Simulation summary

1. cubic Cs2SnI6 (cesium tin iodide) in Fm-3m: MACE-MPA-0 (machine-learned potential) bulk modulus K 9 GPa
2. rhombohedral CuNbO3 (copper niobium oxide) in R-3c: DFT-PBE bulk modulus K 208 GPa
3. tetragonal ZrWC2 (zirconium tungsten carbide) in P4/mmm: DFT-r2SCAN bulk modulus K 300 GPa
4. TaCo2Al in P4/mmm: DFT-PBEsol bulk modulus K 217 GPa
5. rhombohedral Sc4RuZnGa2 intermetallic in R-3m: PET-OMAD-S (machine-learned potential) bulk modulus K 96 GPa
6. AuLiZn2 in Fm-3m, on the lattice of AuScZn2: DFT-PBE bulk modulus K 49 GPa
7. orthorhombic ordered TiPdGe0.5Si0.5 in Pmn21: SevenNet-0 (machine-learned potential) bulk modulus K 149 GPa
8. L12 HfAl3: DFT-PBE bulk modulus K 104 GPa
9. trigonal WNbS2Se2 in P3m1: optB88-vdW bulk modulus K 53 GPa
10. tetragonal Fe3Pt2Ni3 intermetallic in P4mm: EAM (force field) bulk modulus K 184 GPa
11. cubic TiRuTe (titanium ruthenium telluride) in F-43m: DFT-PBE bulk modulus K 146 GPa
12. orthorhombic BaPbSn2O6 (barium lead tin oxide) in Amm2: MACE-MPA-0 (machine-learned potential) bulk modulus K 116 GPa
13. orthorhombic ordered WGe0.25Si1.75 in Amm2: MACE-MPA-0 (machine-learned potential) bulk modulus K 294 GPa
14. TiSi in Cmmm: DFT-PBEsol bulk modulus K 144 GPa
15. tetragonal TiTaCN in P4/mmm: DFT-PBEsol bulk modulus K 321 GPa
16. rhombohedral MoHfSiN in R3m: PET-MAD-S 1.6 (machine-learned potential) bulk modulus K 189 GPa